At the r2SCAN meta-GGA level, Al$_3$Cu$_2$ [P-3m1] (biaxially strained by +1.6% in the (0001) plane) shows a mean density of states in a window of roughly ±0.2 eV centred on E$_F$ of 0.230 states/eV per atom, an elastic strain energy of 6.538 meV atom⁻¹ and an avg. in-plane stress (+ = tension) of 4.258 GPa.
At the DFT (PBEsol) level, TaNb3N4 [P-6m2] (+1.5% uniaxial strain along [0001]) (remark: doubtful) shows a mean density of states in a window of roughly ±0.2 eV centred on E$_F$ of 0.080 states/eV per atom.
According to DFT (PBEsol), SnGe2SiO8 [Pm] (-4.5% uniaxial strain along [010], other dimensions held) has an average electron effective mass of 0.31 mₑ.
According to r2SCAN+SOC, ZnPbTe$_2$ [I4/mcm] (at p = 4 GPa) has an average volume per atom of 27 A^3/atom.